Computed values

Crystal & Symmetry & Case & Method & IP [eV] \\
\hline
(10$\bar{1}$0) wurtzite Si$_{0.5}$Ge$_{0.5}$ surface & P6$_{3}$mc, No. 186 & d$_{slab}$ = 13.5 Å, hydrogen termination & PBEsol & 4.28 \\
(110) rutile-type ZnF$_{2}$ surface & - & film 13.3 angstroms in thickness & PBEsol & 8.19 \\